Computed values

* 4H-SiC, Br-on-C substitution (Br_C), 4H, C(h) site, q = +3: r2SCAN + T-matrix (remark: not checked against measurements; the defect's scattering is probably a little low; a charged defect's resonance can depend on the cell's size) lowest resonant phonon-scattering frequency (sharp or broad, from the scattering phase shifts) 5.1 THz